{"compound": "tetragonal Ir9Sc2Zr", "space_group": "P4/mmm, No. 123", "system": "neutral Ir-site vacancy (site 3 of 4), supercell size: 24 atoms, reference: pure elements", "method": "HSE", "remark": "doubtful: it includes the strain energy of another functional's geometry", "formation energy [eV]": 2.9}
{"compound": "monoclinic CdMg3O6Sn2", "space_group": "Pm, No. 6", "system": "neutral Mg self-interstitial, supercell size: 24 atoms, reference: pure elements", "method": "MS1", "remark": "doubtful: it includes the strain energy of another functional's geometry", "formation energy [eV]": -1.0}
{"compound": "double perovskite GeLa2MgO6", "system": "neutral La-site vacancy, supercell size: 30 atoms, reference: pure elements", "method": "r²SCAN", "formation energy [eV]": 13.6}
{"compound": "rhombohedral Cs3PS3", "space_group": "R3m, No. 160", "system": "neutral P on the S site, supercell size: 28 atoms, reference: pure elements", "method": "GGA-PBEsol", "formation energy [eV]": 2.2}
{"compound": "Y2Pd5Ag", "space_group": "I4/mmm", "system": "neutral Y-on-Pd antisite (next to 8 Pd and 4 Y), 32-atom cell, from the pure elements", "method": "GGA-PBEsol", "formation energy [eV]": 1.6}
{"compound": "orthorhombic Nb2Se8TaW", "space_group": "Pmm2, No. 25", "system": "neutral O interstitial, supercell size: 24 atoms, reference: pure elements", "method": "r2SCAN+rVV10", "formation energy [eV]": -1.5}
{"compound": "tetragonal AsIn3PSb", "space_group": "P-4m2, No. 115", "system": "neutral P-site vacancy (site 1 of 2), supercell size: 24 atoms, reference: pure elements", "method": "SevenNet-0 (machine-learned potential)", "formation energy [eV]": 1.4}
{"compound": "Rh2AsBi", "space_group": "P21/c", "system": "neutral As-on-Bi antisite, 32-atom cell, from the pure elements", "method": "HSE", "remark": "doubtful: it includes the strain energy of another functional's geometry", "formation energy [eV]": 0.1}
{"compound": "orthorhombic Al12RhRu", "space_group": "Amm2, No. 38", "system": "neutral Rh self-interstitial, supercell size: 28 atoms, reference: pure elements", "method": "GGA-PBEsol", "formation energy [eV]": -1.0}
{"compound": "hexagonal AlHfNiPd", "space_group": "P6_3mc, No. 186", "system": "neutral Pd on the Hf site, supercell size: 32 atoms, reference: pure elements", "method": "HSE", "remark": "doubtful: it includes the strain energy of another functional's geometry", "formation energy [eV]": 1.9}
{"compound": "orthorhombic ordered W0.75Mo1.25N", "space_group": "Pmm2, No. 25", "system": "neutral Mo-site vacancy (site 2 of 5), supercell size: 24 atoms, reference: pure elements", "method": "MACE-MPA-0 (machine-learned potential)", "formation energy [eV]": 1.1}
{"compound": "monoclinic Al2GeMg3O8", "space_group": "Cm, No. 8", "system": "neutral Al on the Mg site (site 3 of 3), supercell size: 28 atoms, reference: pure elements", "method": "LDA", "remark": "doubtful: it includes the strain energy of another functional's geometry", "formation energy [eV]": 0.6}
{"compound": "La3AgAl3Ge2", "space_group": "P31m", "system": "neutral Ge interstitial, 27-atom cell, from the pure elements", "method": "LDA", "remark": "doubtful: it includes the strain energy of another functional's geometry", "formation energy [eV]": 0.0}
{"compound": "CdZn3S3Te", "space_group": "P3m1", "system": "neutral Zn vacancy (site 4 of 6), 48-atom cell, from the pure elements", "method": "r²SCAN", "formation energy [eV]": 3.4}
{"compound": "PtAu7", "space_group": "Fm-3m", "system": "neutral Au vacancy (next to 12 Au), 32-atom cell, Pt-rich", "method": "HSE", "remark": "doubtful: it includes the strain energy of another functional's geometry", "formation energy [eV]": 0.6}
{"compound": "trigonal Al3C4Si2Ti3", "space_group": "P-3m1, No. 164", "system": "neutral Al on the Ti site (6-fold site), supercell size: 48 atoms, reference: pure elements", "method": "revTPSS", "remark": "doubtful: it includes the strain energy of another functional's geometry", "formation energy [eV]": 2.3}